Computed values

According to r²SCAN+rVV10, the reaction In-O + HF → In-F + H-O of one molecule with one In-O bond in In2O3 glass (at one 2.05 Å bond picked for a low product, with the attacked In bonded to 5 O, and the leaving O to 3 In at angles of 100° and 141° to the bond, in the product) (remark: a learned potential made the glass; other bonds change too; the molecule falls apart with no barrier; the attacked bond doesn't fully break) has a distance from the attacked In to the leaving O of 2.28 Å, a distance from the attacked In to the molecule's F of 2.13 Å, a distance from the molecule's F to the transferred H of 3.48 Å and a distance from the leaving O to the transferred H of 1.04 Å.